Calculated properties

Within r²SCAN+U+rVV10, Cl₈CuMn₂Tl (P3̄, trigonal) is found to have a copper site moment of -0.71 Bohr magnetons and a manganese site moment of 4.16 Bohr magnetons.
AsMnS₄ (C2/m, monoclinic) was studied in r²SCAN+rVV10, where its manganese site moment equals 2.70 Bohr magnetons and its arsenic site moment equals -0.04 Bohr magnetons.